DFT results

crystal, system, functional, remark, 298 K reaction enthalpy [kJ/mol]
the gas-phase oxidative addition Ru(Me-amd)2(CO) + HI → RuH(Me-amd)2I(CO), "Me-amd: N,N'-dimethylacetamidinate", PW6B95-D3(BJ)//ωB97X-D3(BJ), the same calculation in ωB97M-V missed its lab check on transition metals' reaction enthalpies; the path may end in a higher isomer of the product, -82.4